{"formula": "triclinic Ca₃Ga₃N₅", "sg": "P1̄", "xc": "r2SCAN", "elongation of the equilibrium crystal shape": 1.31, "flatness of the equilibrium crystal habit": 1.06, "Wulff area fraction of the main facet family [%]": 19, "weighted surface energy of the Wulff shape [J m-2]": 1.154, "nanoparticle formation energy (size 5 nm) [eV atom⁻¹]": -0.715, "sphericity of the Wulff shape": 0.91}
{"formula": "orthorhombic MgZn₃Ga₂", "sg": "Immm", "xc": "r2SCAN+rVV10", "elongation of the equilibrium crystal shape": 1.03, "flatness of the equilibrium crystal habit": 1.004, "Wulff area fraction of the main facet family [%]": 48, "weighted surface energy of the Wulff shape [J m-2]": 0.89, "nanoparticle formation energy (size 5 nm) [eV atom⁻¹]": 0.074, "sphericity of the Wulff shape": 0.94}
{"formula": "LiAc2Ge3", "sg": "Fmmm", "xc": "r2SCAN+rVV10", "elongation of the equilibrium crystal shape": 1.03, "flatness of the equilibrium crystal habit": 1.04, "weighted surface energy of the Wulff shape [J m-2]": 1.03, "nanoparticle formation energy (size 5 nm) [eV atom⁻¹]": -0.588, "sphericity of the Wulff shape": 0.95}
{"formula": "orthorhombic SrAg₂SiSe₄", "sg": "I222", "xc": "r2SCAN+rVV10", "elongation of the equilibrium crystal shape": 1.14, "flatness of the equilibrium crystal habit": 1.07, "Wulff area fraction of the main facet family [%]": 26, "weighted surface energy of the Wulff shape [J m-2]": 0.47, "nanoparticle formation energy (size 5 nm) [eV atom⁻¹]": -0.768, "sphericity of the Wulff shape": 0.90}
{"formula": "orthorhombic HfTi₃N", "sg": "Pmn2₁", "xc": "r2SCAN", "elongation of the equilibrium crystal shape": 1.04, "flatness of the equilibrium crystal habit": 1.08, "Wulff area fraction of the main facet family [%]": 38, "weighted surface energy of the Wulff shape [J m-2]": 2.255, "nanoparticle formation energy (size 5 nm) [eV atom⁻¹]": -0.565, "sphericity of the Wulff shape": 0.95}
{"formula": "RbSc3S4", "sg": "P63/mmc", "xc": "r2SCAN", "elongation of the equilibrium crystal shape": 1, "flatness of the equilibrium crystal habit": 1.447, "Wulff area fraction of the main facet family [%]": 38, "weighted surface energy of the Wulff shape [J m-2]": 0.65, "nanoparticle formation energy (size 5 nm) [eV atom⁻¹]": -1.934, "sphericity of the Wulff shape": 0.90}
{"formula": "monoclinic Zr₆N₅", "sg": "C2/m", "xc": "r2SCAN", "elongation of the equilibrium crystal shape": 1.02, "flatness of the equilibrium crystal habit": 1, "Wulff area fraction of the main facet family [%]": 66.5, "weighted surface energy of the Wulff shape [J m-2]": 1.58, "nanoparticle formation energy (size 5 nm) [eV atom⁻¹]": -1.604, "sphericity of the Wulff shape": 0.81}
{"formula": "rhombohedral In₃Se₄", "sg": "R3̄m", "xc": "r2SCAN+rVV10", "elongation of the equilibrium crystal shape": 1, "flatness of the equilibrium crystal habit": 3.03, "Wulff area fraction of the main facet family [%]": 61, "weighted surface energy of the Wulff shape [J m-2]": 0.28, "nanoparticle formation energy (size 5 nm) [eV atom⁻¹]": -0.586, "sphericity of the Wulff shape": 0.73}